First-principles data

Within r2SCAN+D3(BJ), HfO8Si2Ta (#12) (-1.5% biaxial strain in the (100) plane) is found to have an energy difference ΔE with respect to the unstrained lattice of 6.734 meV atom⁻¹ and an avg. in-plane stress (+ = tension) of -5.936 GPa.
KLaO6Ti2 (#38) (+1.12% shear strain between [100] and [001]) was studied in DFT-PBE, where its energy difference ΔE with respect to the unstrained lattice equals 0.399 meV atom⁻¹ and its shear stress equals 0.950 GPa.
Within MACE-MPA-0 (machine-learned potential), MgHfSi2O7 (C2) (-1.5% uniaxial strain along [010]) is found to have an energy difference ΔE with respect to the unstrained lattice of 1.321 meV atom⁻¹ and an applied uniaxial stress (σ > 0 for tension) of -2.364 GPa.
Within PET-OMat-S (machine-learned potential), NiSe (#131) (-3% uniaxial strain along [001]) is found to have an energy difference ΔE with respect to the unstrained lattice of 5.517 meV atom⁻¹ and an applied uniaxial stress (σ > 0 for tension) of -3.061 GPa.
C6Hf2NbTa3 (#6) (-1% biaxial strain in the (001) plane) was studied in MACE-MPA-0 (machine-learned potential), where its energy difference ΔE with respect to the unstrained lattice equals 4.846 meV atom⁻¹ and its avg. in-plane stress (+ = tension) equals -6.804 GPa.
Within GFN1-xTB (tight binding), Al2GaBAs4 (P-42m) (-1.2% biaxial strain in the (001) plane) is found to have an energy difference ΔE with respect to the unstrained lattice of 2.037 meV atom⁻¹ and an avg. in-plane stress (+ = tension) of -1.397 GPa.
In4O4SSe (#187) (+0.5% biaxial strain in the (0001) plane) was studied in SevenNet-0 (machine-learned potential), where its energy difference ΔE with respect to the unstrained lattice equals 0.402 meV atom⁻¹ and its avg. in-plane stress (+ = tension) equals 0.811 GPa.
Co2Ni2RuSi10 (#166) (+2% biaxial strain in the (0001) plane) was studied in SevenNet-l3i5 (machine-learned potential), where its energy difference ΔE with respect to the unstrained lattice equals 5.014 meV atom⁻¹ and its avg. in-plane stress (+ = tension) equals 2.966 GPa.